1. monoclinic HfAl$_3$C$_2$N$_2$ (C2/m, no. 12), fixed HfMo$_3$C$_2$N$_2$ cell: DFT-PBEsol density of electronic states g(E) within roughly 0.2 eV on either side of the Fermi level 0.260 states/eV per atom
2. triclinic P$_2$S$_7$ (P$\bar{1}$, no. 2): DFT (LDA) theoretical E$_g$ 1.74 eV